Relaxed structures from a DFT study of Cl substituting for Al at the Σ5 (310)[001] symmetric tilt grain boundary in θ-CuAl2

They can include metastable forms and reference structures, such as a clean host or a free molecule. Learned potentials proposed many of the starting structures, and made any amorphous part.

A bicrystal and its third vector (Al111ClCu56), relaxed in r2SCAN:
168
Lattice="9.5995 0 0 -2.3999 9.4891 0.0002 0.0001 0.0007 26.7081" pbc="T T T"
Cu 1.182 1.063 0.001
Cu 3.589 1.055 0.001
Cu 5.984 1.053 0.001
Cu 8.391 1.061 0.001
Al -0.008 3.392 0.001
Al 4.781 3.389 0.001
Al 7.187 5.178 0.001
Al 2.387 5.267 0.001
Al -0.035 6.384 0.003
Al 4.809 6.383 0.003
Al 2.38 8.299 0.001
Al 7.187 8.31 0.001
Al -0.015 8.81 1.519
Al 4.787 8.806 1.515
Al 7.186 2.549 1.647
Al 2.39 2.551 1.645
Cu -1.184 4.744 1.992
Cu 1.164 4.741 1.985
Cu 3.611 4.743 1.984
Cu 5.958 4.742 1.992
Al 4.785 0.732 2.248
Al -0.013 0.733 2.251
Al 2.383 6.948 2.275
Al 7.187 6.945 2.263
Al -0.016 3.117 3.52
Al 4.786 3.116 3.521
Al -0.014 6.301 3.617
Al 4.788 6.302 3.615
Cu -1.21 8.559 3.791
Cu 1.18 8.562 3.794
Cu 3.59 8.561 3.788
Cu 5.982 8.56 3.787
Al 2.386 1.303 4.077
Al 7.186 1.302 4.083
Al 2.386 4.499 4.218
Al 7.188 4.507 4.217
Al 2.382 6.937 5.375
Al 7.186 6.934 5.386
Al -0.015 0.595 5.465
Al 4.786 0.597 5.468
Cu 1.187 2.829 5.734
Cu 3.584 2.828 5.734
Cu 5.989 2.839 5.736
Cu 8.383 2.837 5.736
Al -0.016 5.076 6.003
Al 4.786 5.074 6.004
Al 4.789 8.29 6.047
Al -0.019 8.3 6.061
Al 2.385 1.202 7.31
Al 7.184 1.192 7.275
Al 2.386 4.405 7.35
Al 7.182 4.407 7.372
Cu -1.215 6.652 7.625
Cu 1.183 6.654 7.607
Cu 3.584 6.661 7.599
Cu 5.982 6.658 7.622
Al 2.375 8.894 7.881
Al 7.194 8.894 7.871
Al -0.01 2.548 7.964
Al 4.783 2.561 7.965
Al -0.031 4.992 9.138
Al 4.793 4.997 9.136
Al 4.78 8.189 9.248
Al -0.015 8.174 9.26
Cu 5.994 0.928 9.517
Cu 8.378 0.919 9.52
Cu 1.186 0.925 9.581
Cu 3.582 0.937 9.579
Al 2.383 3.193 9.746
Al 7.182 3.195 9.753
Al 2.39 6.384 9.815
Al 7.18 6.336 9.854
Al -0.072 2.537 11.035
Al 4.841 2.539 11.035
Al 7.15 8.741 11.097
Al 2.423 8.758 11.097
Cu 1.195 4.774 11.307
Cu 3.572 4.778 11.309
Cu 6 4.728 11.441
Cu 8.36 4.723 11.432
Al 2.385 0.42 11.736
Al -0.027 6.909 11.694
Al 4.789 6.919 11.674
Al 7.187 0.639 11.779
Al -0.2 1.133 13.355
Al 4.978 1.126 13.355
Cl 2.383 2.239 13.355
Al 7.176 3.145 13.355
Al 0.172 4.05 13.355
Al 4.576 4.032 13.355
Al 2.377 5.976 13.355
Al 7.191 6.074 13.355
Cu 3.586 8.341 13.355
Cu -1.234 8.405 13.355
Cu 1.205 8.381 13.355
Cu 5.969 8.368 13.355
Al 7.187 0.639 14.931
Al 2.385 0.421 14.974
Al -0.027 6.909 15.016
Al 4.789 6.919 15.036
Cu 6 4.728 15.269
Cu 8.36 4.723 15.278
Cu 1.195 4.774 15.403
Cu 3.572 4.778 15.401
Al 7.15 8.741 15.613
Al 2.423 8.758 15.613
Al -0.071 2.537 15.675
Al 4.841 2.539 15.675
Al 7.18 6.336 16.856
Al 2.391 6.384 16.895
Al 2.383 3.193 16.964
Al 7.182 3.195 16.957
Cu 1.186 0.924 17.129
Cu 3.583 0.936 17.131
Cu 5.994 0.928 17.193
Cu 8.378 0.919 17.19
Al -0.015 8.174 17.45
Al 4.78 8.189 17.462
Al -0.031 4.992 17.572
Al 4.794 4.997 17.574
Al -0.01 2.547 18.746
Al 4.783 2.561 18.745
Al 2.375 8.894 18.829
Al 7.195 8.893 18.839
Cu -1.214 6.652 19.085
Cu 1.183 6.654 19.103
Cu 3.585 6.661 19.111
Cu 5.983 6.657 19.088
Al 7.182 4.407 19.338
Al 2.385 1.201 19.4
Al 7.185 1.191 19.435
Al 2.387 4.405 19.36
Al -0.018 8.299 20.649
Al -0.015 5.076 20.707
Al 4.787 5.074 20.706
Al 4.789 8.29 20.664
Cu 1.188 2.829 20.976
Cu 3.584 2.828 20.976
Cu 5.989 2.838 20.973
Cu 8.383 2.836 20.974
Al -0.014 0.595 21.244
Al 4.786 0.597 21.242
Al 2.382 6.937 21.335
Al 7.186 6.934 21.324
Al 2.387 4.499 22.491
Al 7.188 4.507 22.493
Al 2.386 1.303 22.633
Al 7.187 1.302 22.626
Cu -1.21 8.558 22.919
Cu 1.181 8.562 22.916
Cu 3.59 8.561 22.922
Cu 5.983 8.56 22.923
Al -0.014 6.301 23.093
Al 4.789 6.301 23.094
Al -0.016 3.117 23.19
Al 4.787 3.116 23.189
Al 2.384 6.948 24.435
Al 7.187 6.945 24.447
Al -0.013 0.734 24.459
Al 4.785 0.732 24.462
Cu -1.183 4.744 24.718
Cu 1.164 4.741 24.724
Cu 3.611 4.743 24.726
Cu 5.959 4.742 24.717
Al 7.186 2.549 25.063
Al 2.39 2.552 25.065
Al -0.015 8.81 25.191
Al 4.787 8.806 25.196

A bicrystal and its third vector (Al55ClCu28), relaxed in r2SCAN:
84
Lattice="4.7997 0 0 2.3999 9.4891 -0.0001 -0.0002 -0.0003 26.7138" pbc="T T T"
Cu 1.193 1.051 0.002
Cu 3.6 1.051 0.002
Al 4.797 3.384 0.002
Al 2.397 5.215 0.002
Al 4.797 6.373 0.002
Al 2.397 8.296 0.002
Al 4.797 8.798 1.514
Al 2.397 2.543 1.646
Cu 3.623 4.736 1.991
Cu 5.971 4.736 1.991
Al 4.797 0.731 2.249
Al 2.397 6.943 2.268
Al 4.797 3.112 3.524
Al 4.797 6.306 3.606
Cu 3.601 8.561 3.787
Cu 5.993 8.561 3.787
Al 2.397 1.302 4.079
Al 2.397 4.503 4.215
Al 2.397 6.938 5.372
Al 4.797 0.598 5.466
Cu 1.2 2.835 5.739
Cu 3.593 2.835 5.739
Al 4.797 5.077 5.997
Al 4.797 8.305 6.049
Al 2.397 1.2 7.298
Al 2.397 4.411 7.365
Cu 3.599 6.664 7.597
Cu 5.994 6.664 7.597
Al 2.397 8.9 7.872
Al 4.797 2.552 7.968
Al 4.797 5.005 9.117
Al 4.797 8.186 9.235
Cu 1.202 0.93 9.554
Cu 3.591 0.93 9.554
Al 2.397 3.192 9.752
Al 2.397 6.368 9.801
Al 4.797 2.562 11.011
Al 2.398 8.749 11.1
Cu 1.21 4.775 11.334
Cu 3.584 4.776 11.334
Al 2.398 0.394 11.716
Al 4.798 6.913 11.664
Al 4.798 1.095 13.359
Cl 2.397 2.233 13.359
Al 4.796 4.099 13.359
Al 2.397 5.949 13.359
Cu 3.591 8.338 13.359
Cu 6.004 8.338 13.359
Al 2.398 0.394 15.002
Al 4.798 6.912 15.055
Cu 1.21 4.775 15.384
Cu 3.584 4.775 15.385
Al 2.398 8.749 15.618
Al 4.797 2.561 15.708
Al 2.397 6.367 16.917
Al 2.397 3.191 16.966
Cu 1.202 0.929 17.165
Cu 3.591 0.929 17.165
Al 4.797 8.186 17.483
Al 4.797 5.004 17.602
Al 4.797 2.552 18.75
Al 2.397 8.899 18.847
Cu 3.599 6.663 19.122
Cu 5.995 6.663 19.122
Al 2.397 1.2 19.421
Al 2.397 4.41 19.354
Al 4.797 5.076 20.722
Al 4.797 8.304 20.669
Cu 1.2 2.834 20.979
Cu 3.593 2.834 20.979
Al 4.796 0.597 21.252
Al 2.397 6.937 21.346
Al 2.397 4.503 22.503
Al 2.397 1.301 22.639
Cu 3.6 8.56 22.931
Cu 5.992 8.56 22.931
Al 4.796 6.305 23.113
Al 4.796 3.112 23.195
Al 4.796 0.73 24.469
Al 2.397 6.942 24.451
Cu 3.622 4.735 24.728
Cu 5.97 4.735 24.728
Al 2.396 2.543 25.072
Al 4.796 8.798 25.205
